Computed values

| crystal | space group | theory | remark | result |
|---|---|---|---|---|
| InSc3O6 | #148 | PET-MAD-S 1.6 (machine-learned potential) | - | isotropic shear modulus μ (Hill approximation) 73.13 GPa; modulus of elasticity (Hill average) 188.1 GPa; elastic stiffness constant C11 297.1 GPa; elastic stiffness constant C12 133.2 GPa; elastic stiffness constant C13 77.11 GPa; elastic stiffness constant C33 198.1 GPa |
| Ir2CoGa | P4/mmm | r2SCAN | not the ground state; doubtful | isotropic shear modulus μ (Hill approximation) 91.28 GPa; modulus of elasticity (Hill average) 244.0 GPa; elastic stiffness constant C11 406.9 GPa; elastic stiffness constant C12 141.7 GPa; elastic stiffness constant C13 203.5 GPa; elastic stiffness constant C33 328.2 GPa |
| Sn4CdSe5 | #87 | PET-OMAD-S (machine-learned potential) | - | isotropic shear modulus μ (Hill approximation) 20.43 GPa; modulus of elasticity (Hill average) 54.44 GPa; VRH Poisson's ratio 0.333; speed of sound (longitudinal, polycrystalline) 3.570 km s⁻¹; polycrystalline shear wave velocity 1.789 km s⁻¹; Debye temperature ΘD from the average sound velocity 202.8 K |
| Mn3FeNi2Al6 | #65 | MACE-MPA-0 (machine-learned potential) | - | isotropic shear modulus μ (Hill approximation) 71.01 GPa; modulus of elasticity (Hill average) 179.4 GPa; highest zone-center phonon frequency of the computed cell 333.0 cm⁻¹; energy relative to the composition-weighted average of MnFeAl2 and MnNiAl2 in their P4/mmm forms 2.200 meV atom⁻¹; VRH Poisson's ratio 0.263; speed of sound (longitudinal, polycrystalline) 6.328 km s⁻¹ |
| SnHg2Se2Te | Imm2 | r2SCAN | doubtful: it relaxed to a cell whose proportions differ from the given one's by over 8% | isotropic shear modulus μ (Hill approximation) 10.18 GPa; modulus of elasticity (Hill average) 26.62 GPa; VRH Poisson's ratio 0.307; speed of sound (longitudinal, polycrystalline) 2.243 km s⁻¹; polycrystalline shear wave velocity 1.183 km s⁻¹ |
| Mg4Rh3Ni | R-3m | PET-OMat-S (machine-learned potential) | - | isotropic shear modulus μ (Hill approximation) 54.48 GPa; modulus of elasticity (Hill average) 139.8 GPa; elastic stiffness constant C11 192.2 GPa; elastic stiffness constant C12 71.39 GPa; elastic stiffness constant C13 58.57 GPa; elastic stiffness constant C33 207.5 GPa |
| Hg3STe2 | P3m1 | PBEsol | - | isotropic shear modulus μ (Hill approximation) 13.45 GPa; modulus of elasticity (Hill average) 36.72 GPa; elastic stiffness constant C11 67.21 GPa; elastic stiffness constant C12 34.80 GPa; elastic stiffness constant C13 31.86 GPa; elastic stiffness constant C33 76.22 GPa |
| W2SiGe | #47 | PET-OMAD-S (machine-learned potential) | - | isotropic shear modulus μ (Hill approximation) 69.13 GPa; modulus of elasticity (Hill average) 187.2 GPa; VRH Poisson's ratio 0.354; speed of sound (longitudinal, polycrystalline) 4.831 km s⁻¹; polycrystalline shear wave velocity 2.295 km s⁻¹; Debye temperature ΘD from the average sound velocity 312.9 K |
| Cu2HgPbSe2Te2 | #42 | PET-OMAD-S (machine-learned potential) | - | isotropic shear modulus μ (Hill approximation) 13.80 GPa; modulus of elasticity (Hill average) 37.91 GPa; VRH Poisson's ratio 0.373; speed of sound (longitudinal, polycrystalline) 3.095 km s⁻¹; polycrystalline shear wave velocity 1.391 km s⁻¹; Debye temperature ΘD from the average sound velocity 154.6 K |
| La3Zn2Ge | Cmmm | PET-OMat-S (machine-learned potential) | - | isotropic shear modulus μ (Hill approximation) 21.80 GPa; modulus of elasticity (Hill average) 57.05 GPa; VRH Poisson's ratio 0.308; speed of sound (longitudinal, polycrystalline) 3.495 km s⁻¹; polycrystalline shear wave velocity 1.839 km s⁻¹; Debye temperature ΘD from the average sound velocity 205.1 K |
| Al3As2Sb | #36 | PET-OMAD-S (machine-learned potential) | - | isotropic shear modulus μ (Hill approximation) 31.21 GPa; modulus of elasticity (Hill average) 79.97 GPa; VRH Poisson's ratio 0.281; Vickers hardness predicted by an empirical model 4.713 GPa; speed of sound (longitudinal, polycrystalline) 5.108 km s⁻¹; polycrystalline shear wave velocity 2.818 km s⁻¹ |
| Ta2NbV2 | #38 | PET-MAD-S 1.6 (machine-learned potential) | - | isotropic shear modulus μ (Hill approximation) 36.43 GPa; modulus of elasticity (Hill average) 100.8 GPa; highest zone-center phonon frequency of the computed cell 243.8 cm⁻¹; energy relative to the composition-weighted average of Ta3V2 and Nb3V2 in their I4/mmm forms 2.115 meV atom⁻¹; VRH Poisson's ratio 0.384; speed of sound (longitudinal, polycrystalline) 4.141 km s⁻¹ |
| Ga6N2SbAs3 | #1 | PET-OMAD-S (machine-learned potential) | - | isotropic shear modulus μ (Hill approximation) 47.33 GPa; modulus of elasticity (Hill average) 119.0 GPa; highest zone-center phonon frequency of the computed cell 573.0 cm⁻¹; energy relative to the composition-weighted average of Ga3NAs2 and Ga3NSb2 in their Imm2 forms 12.34 meV atom⁻¹; VRH Poisson's ratio 0.257; speed of sound (longitudinal, polycrystalline) 5.000 km s⁻¹ |
| RbKPdBr4 | #47 | PET-OMAD-S+D3(BJ) (machine-learned potential) | - | isotropic shear modulus μ (Hill approximation) 8.88 GPa; modulus of elasticity (Hill average) 22.23 GPa; VRH Poisson's ratio 0.251; speed of sound (longitudinal, polycrystalline) 2.553 km s⁻¹; polycrystalline shear wave velocity 1.471 km s⁻¹; Debye temperature ΘD from the average sound velocity 153.5 K |
| Mo6PtAg | #200 | PET-OMAD-S (machine-learned potential) | - | isotropic shear modulus μ (Hill approximation) 90.87 GPa; modulus of elasticity (Hill average) 243.6 GPa; elastic stiffness constant C11 448.9 GPa; elastic stiffness constant C12 156.3 GPa; elastic stiffness constant C44 65.40 GPa; VRH Poisson's ratio 0.340 |
| Rb2KTlCl4 | P2/m | PET-OMat-S (machine-learned potential) | - | isotropic shear modulus μ (Hill approximation) 7.89 GPa; modulus of elasticity (Hill average) 20.21 GPa; VRH Poisson's ratio 0.280; speed of sound (longitudinal, polycrystalline) 2.821 km s⁻¹; polycrystalline shear wave velocity 1.560 km s⁻¹; Debye temperature ΘD from the average sound velocity 157.3 K |
| YAlF6 | #225 | PET-MAD-S 1.6 (machine-learned potential) | - | isotropic shear modulus μ (Hill approximation) 43.14 GPa; modulus of elasticity (Hill average) 112.6 GPa; elastic stiffness constant C11 249.6 GPa; elastic stiffness constant C12 19.57 GPa; elastic stiffness constant C44 19.18 GPa; VRH Poisson's ratio 0.305 |
| Zr4STe7 | #156 | r2SCAN+rVV10 | - | isotropic shear modulus μ (Hill approximation) 15.79 GPa; modulus of elasticity (Hill average) 40.44 GPa; elastic stiffness constant C11 92.14 GPa; elastic stiffness constant C12 32.99 GPa; elastic stiffness constant C13 11.55 GPa; elastic stiffness constant C33 30.29 GPa |
| Bi3O4Br | #123 | MACE-MPA-0 (machine-learned potential) | - | isotropic shear modulus μ (Hill approximation) 21.80 GPa; modulus of elasticity (Hill average) 59.36 GPa; elastic stiffness constant C11 138.3 GPa; elastic stiffness constant C12 78.21 GPa; elastic stiffness constant C13 37.80 GPa; elastic stiffness constant C33 90.84 GPa |
| Cu2CdSnSSe3 | #8 | MACE-MPA-0 (machine-learned potential) | - | isotropic shear modulus μ (Hill approximation) 18.32 GPa; modulus of elasticity (Hill average) 49.22 GPa; VRH Poisson's ratio 0.343; speed of sound (longitudinal, polycrystalline) 3.794 km s⁻¹; polycrystalline shear wave velocity 1.853 km s⁻¹; Debye temperature ΘD from the average sound velocity 213.7 K |
| SrMgNI | P-3m1 | PET-MAD-S 1.6 (machine-learned potential) | - | isotropic shear modulus μ (Hill approximation) 26.85 GPa; modulus of elasticity (Hill average) 69.21 GPa; elastic stiffness constant C11 104.3 GPa; elastic stiffness constant C12 42.39 GPa; elastic stiffness constant C13 21.72 GPa; elastic stiffness constant C33 111.8 GPa |
| YScAl2N4 | #10 | PET-MAD-S 1.6 (machine-learned potential) | - | isotropic shear modulus μ (Hill approximation) 136.6 GPa; modulus of elasticity (Hill average) 334.7 GPa; VRH Poisson's ratio 0.225; speed of sound (longitudinal, polycrystalline) 8.973 km s⁻¹; polycrystalline shear wave velocity 5.347 km s⁻¹; Debye temperature ΘD from the average sound velocity 802.4 K |
| Al4BSb5 | #160 | SevenNet-0 (machine-learned potential) | - | isotropic shear modulus μ (Hill approximation) 16.44 GPa; modulus of elasticity (Hill average) 44.50 GPa; elastic stiffness constant C11 70.74 GPa; elastic stiffness constant C12 37.26 GPa; elastic stiffness constant C13 37.99 GPa; elastic stiffness constant C33 91.01 GPa |
| B2NP | #115 | PBEsol | - | isotropic shear modulus μ (Hill approximation) 215.0 GPa; modulus of elasticity (Hill average) 492.7 GPa; elastic stiffness constant C11 516.2 GPa; elastic stiffness constant C12 39.71 GPa; elastic stiffness constant C13 118.7 GPa |
| Pt3GeSi2 | #8 | PET-OMat-S (machine-learned potential) | - | isotropic shear modulus μ (Hill approximation) 22.97 GPa; modulus of elasticity (Hill average) 64.93 GPa; VRH Poisson's ratio 0.414; speed of sound (longitudinal, polycrystalline) 3.623 km s⁻¹; polycrystalline shear wave velocity 1.390 km s⁻¹; Debye temperature ΘD from the average sound velocity 183.9 K |
| NaRhTe2 | #164 | PBEsol | - | isotropic shear modulus μ (Hill approximation) 24.28 GPa; modulus of elasticity (Hill average) 62.14 GPa; elastic stiffness constant C11 106.1 GPa; elastic stiffness constant C12 37.25 GPa; elastic stiffness constant C13 30.95 GPa; elastic stiffness constant C33 48.01 GPa |
| kesterite Cu2CdGeS4 | - | PET-OMat-S (machine-learned potential) | - | isotropic shear modulus μ (Hill approximation) 27.44 GPa; modulus of elasticity (Hill average) 72.49 GPa; elastic stiffness constant C11 89.51 GPa; elastic stiffness constant C12 54.54 GPa; elastic stiffness constant C13 57.07 GPa; elastic stiffness constant C33 91.08 GPa |
| Cu2HgGeS2Te2 | #5 | MACE-MPA-0 (machine-learned potential) | - | isotropic shear modulus μ (Hill approximation) 17.55 GPa; modulus of elasticity (Hill average) 46.67 GPa; VRH Poisson's ratio 0.329; speed of sound (longitudinal, polycrystalline) 3.395 km s⁻¹; polycrystalline shear wave velocity 1.713 km s⁻¹; Debye temperature ΘD from the average sound velocity 195.6 K |
| K2Li4BiSb | #25 | PET-MAD-S 1.6 (machine-learned potential) | - | isotropic shear modulus μ (Hill approximation) 13.25 GPa; modulus of elasticity (Hill average) 31.82 GPa; VRH Poisson's ratio 0.201; speed of sound (longitudinal, polycrystalline) 3.306 km s⁻¹; polycrystalline shear wave velocity 2.022 km s⁻¹; Debye temperature ΘD from the average sound velocity 219.0 K |
| YMo2Si2C | #123 | SevenNet-l3i5 (machine-learned potential) | - | isotropic shear modulus μ (Hill approximation) 63.67 GPa; modulus of elasticity (Hill average) 171.5 GPa; elastic stiffness constant C11 332.1 GPa; elastic stiffness constant C12 113.2 GPa; elastic stiffness constant C13 129.8 GPa; elastic stiffness constant C33 272.7 GPa |
| AgBi3S6 | #2 | PBEsol | - | isotropic shear modulus μ (Hill approximation) 15.85 GPa; modulus of elasticity (Hill average) 43.00 GPa; VRH Poisson's ratio 0.357; speed of sound (longitudinal, polycrystalline) 3.324 km s⁻¹; polycrystalline shear wave velocity 1.569 km s⁻¹; Debye temperature ΘD from the average sound velocity 182.4 K |
| Ca2MgNSb | #123 | PET-OMAD-S (machine-learned potential) | - | isotropic shear modulus μ (Hill approximation) 54.76 GPa; modulus of elasticity (Hill average) 129.2 GPa; elastic stiffness constant C11 135.3 GPa; elastic stiffness constant C12 14.21 GPa; elastic stiffness constant C13 43.17 GPa; elastic stiffness constant C33 136.9 GPa |